Computed values

GGA-PBE predicts that a neutral O vacancy in cubic SrTiO3 (Pm-3m) (40-atom cell) has an average outward displacement of the defect's nearest neighbors of 0.083 Å and a displacement d_max of the most displaced host atom of 0.108 Å.